Simulation summary

When the neutral point defect C_i in Mg2Ir5AlB2 in P4/mbm, #127 (40-site supercell) is calculated with PBEsol, the DOS near EF (about ±0.4 eV) is 0.229 states/eV per atom.
When Cr3Rh5 in Amm2, #38 is calculated with r2SCAN (remark: doubtful), the magnetization M is 0.9 μB per atom.
When a TiIrZn2(110) slab in F-43m, #216 (thickness t = 12.9 Å) is calculated with r²SCAN+SOC (remark: doubtful: the cells may differ in a second way, such as a distortion that only some of them made, so their differences needn't come from the stated change), the surface energy per unit area is 1.7 J/m^2.
When the neutral point defect In_Au (next to 6 Au, 1 In, 3 Mg and 4 Sc) in MgSc2Au4In in R-3m, #166 (32-site supercell) is calculated with vdW-DF3-opt1, the DOS near EF (about ±0.4 eV) is 0.466 states/eV per atom.
We ran r2SCAN on a GdAgSi(10-10) slab in P-62m, #189 (thickness t = 12.1 Å) and found that its surface energy per unit area is 1.5 J/m^2.
When a neutral Ti vacancy (14-fold site) in Ti3Pt4Si4 in C2/m (33-atom cell) is calculated with r2SCAN, the DOS near EF (about ±0.4 eV) is 0.417 states/eV per atom.
We ran LDA on Zr2Ti4MoN7 in C2/m, #12 and found that its DOS near EF (about ±0.4 eV) is 0.437 states/eV per atom.
When Nb2CuAl3 in P6_3/mmc, #194 is calculated with r²SCAN+SOC, the formation enthalpy is -0.5 eV/atom.